Crystal & System & Method & Remark & Bond length between adsorbate F and surface Hf [Å] & Perpendicular height above the outermost heavy atom of the adsorbate-free substrate [Å] \\
\hline
non-crystalline HfO2 carrying 6.7 fluorine atoms per nm² of surface & F atom (bonded to Hf of the surface) of reacted HF (split into F (on Hf) and H (on O)), surface concentration Γ = 0.84 nm⁻² & r2SCAN+rVV10 & one small patch, and a learned potential made the glass; the surface is metastable, as it has a lower form; other products may be lower & 1.93 & -1.5 \\